{"compound": "Co2Pt2Cu3", "space_group": "R3m", "method": "GAM", "average DOS within approximately ±0.2 eV of the Fermi level [states/eV per atom]": 0.867, "degree of spin polarisation around E_F [%]": -62.23, "largest atomic spin magnetic moment [μB]": 1.920}
{"compound": "MoSi2", "space_group": "P4/mmm", "method": "MVS", "average DOS within approximately ±0.2 eV of the Fermi level [states/eV per atom]": 0.540, "average Fermi velocity [10⁵ m/s]": 3.271}
{"compound": "WRhNi2", "space_group": "P4/mmm", "method": "r²SCAN+rVV10", "average DOS within approximately ±0.2 eV of the Fermi level [states/eV per atom]": 1.271, "average Fermi velocity [10⁵ m/s]": 2.235}
{"compound": "MgCu2-type PuNi2", "method": "HSEsol", "average DOS within approximately ±0.2 eV of the Fermi level [states/eV per atom]": 0.628, "degree of spin polarisation around E_F [%]": 78.06, "largest atomic spin magnetic moment [μB]": 5.008}
{"compound": "gamma-TiAl", "space_group": "P4/mmm", "method": "DFT-LDA", "average DOS within approximately ±0.2 eV of the Fermi level [states/eV per atom]": 0.919, "average Fermi velocity [10⁵ m/s]": 3.654}
{"compound": "Ag2CuInS4", "space_group": "I-42m", "system": "+1.6% equibiaxial strain in (001), other strain components zero", "method": "r²SCAN-L", "remark": "doubtful: the average over energy may be far from the value at the Fermi level itself, and can even change the other way", "average DOS within approximately ±0.2 eV of the Fermi level [states/eV per atom]": 0.771}
{"compound": "Os2O2BrCl3", "space_group": "C2", "method": "r²SCAN+rVV10", "average DOS within approximately ±0.2 eV of the Fermi level [states/eV per atom]": 0.249}
{"compound": "Pd3Si4", "space_group": "R-3m", "system": "(0001) biaxial strain, ε = -2.4%", "method": "HLE17", "average DOS within approximately ±0.2 eV of the Fermi level [states/eV per atom]": 0.396}
{"compound": "CuGe", "space_group": "Immm", "system": "cell parameters taken from CuSi", "method": "DFT-LDA", "average DOS within approximately ±0.2 eV of the Fermi level [states/eV per atom]": 0.281, "average Fermi velocity [10⁵ m/s]": 8.558}
{"compound": "NaCu2LaSb2", "space_group": "P-3m1", "method": "hybrid DFT (HSE06)", "average DOS within approximately ±0.2 eV of the Fermi level [states/eV per atom]": 0.079}
{"compound": "TiNbRu2Co2", "space_group": "Imm2", "system": "(010) biaxial strain, ε = +2.25%", "method": "DFT (PBEsol)", "average DOS within approximately ±0.2 eV of the Fermi level [states/eV per atom]": 1.261, "strain energy [meV/atom]": 16.48, "average in-plane stress (tensile positive) [GPa]": 8.419}
{"compound": "Ti3S2SeTe3", "space_group": "R3", "method": "DFT-LDA", "average DOS within approximately ±0.2 eV of the Fermi level [states/eV per atom]": 0.472}
{"compound": "Zr2AuGa3", "space_group": "R-3m", "method": "mBEEF", "average DOS within approximately ±0.2 eV of the Fermi level [states/eV per atom]": 0.508}
{"compound": "Ru3Al2Si", "space_group": "Cmmm", "system": "+4.5% equibiaxial strain in (100), other strain components zero", "method": "DFT (PBEsol)", "average DOS within approximately ±0.2 eV of the Fermi level [states/eV per atom]": 0.659, "strain energy [meV/atom]": 78.19, "average in-plane stress (tensile positive) [GPa]": 19.73}
{"compound": "Hf3S5Te", "space_group": "P3m1", "system": "under +3% shear between [11-20] and [0001]", "method": "DFT-LDA", "average DOS within approximately ±0.2 eV of the Fermi level [states/eV per atom]": 0.197}
{"compound": "AgCoNi2", "space_group": "Imm2", "method": "MVS", "average DOS within approximately ±0.2 eV of the Fermi level [states/eV per atom]": 1.173, "average Fermi velocity [10⁵ m/s]": 2.353, "degree of spin polarisation around E_F [%]": -76.69, "largest atomic spin magnetic moment [μB]": 1.974}
{"compound": "RuO2", "space_group": "C2/m", "system": "-0.5% biaxial strain in the (001) plane", "method": "DFT (r2SCAN)", "average DOS within approximately ±0.2 eV of the Fermi level [states/eV per atom]": 0.507, "strain energy [meV/atom]": 0.452, "average in-plane stress (tensile positive) [GPa]": -1.134}
{"compound": "VMnCoPd", "space_group": "Pmmm", "system": "cell parameters taken from VMnCoNi", "method": "DFT-LDA", "average DOS within approximately ±0.2 eV of the Fermi level [states/eV per atom]": 0.668, "average Fermi velocity [10⁵ m/s]": 3.892, "degree of spin polarisation around E_F [%]": 1.55, "largest atomic spin magnetic moment [μB]": 1.169, "spin-orbit-induced magnetic anisotropy energy (positive for an easy axis) [meV/atom]": -0.017, "MAE density (easy axis if positive) [MJ/m³]": -0.261}
{"compound": "Pb2CuO2ClBr", "space_group": "I4mm", "method": "DFT (PBEsol)", "average DOS within approximately ±0.2 eV of the Fermi level [states/eV per atom]": 0.161}
{"compound": "Pd4InSn2Sb", "space_group": "I4/mmm", "system": "cell parameters taken from Au4InSn2Sb", "method": "WC", "remark": "doubtful", "average DOS within approximately ±0.2 eV of the Fermi level [states/eV per atom]": 0.607}
{"compound": "RuPtCu2Al2", "space_group": "Fmm2", "method": "DFT (PBEsol)", "average DOS within approximately ±0.2 eV of the Fermi level [states/eV per atom]": 0.527}
{"compound": "Mg4AlSe5", "space_group": "I4/mmm", "method": "MS0", "average DOS within approximately ±0.2 eV of the Fermi level [states/eV per atom]": 0.070}
{"compound": "Zr3Ir2PdAl3", "space_group": "P-62m", "system": "cell parameters taken from Zr3Co2PdAl3", "method": "hybrid DFT (HSE06)", "average DOS within approximately ±0.2 eV of the Fermi level [states/eV per atom]": 0.294}
{"compound": "CoCu2Al4", "space_group": "C2/m", "method": "mBEEF", "average DOS within approximately ±0.2 eV of the Fermi level [states/eV per atom]": 0.421}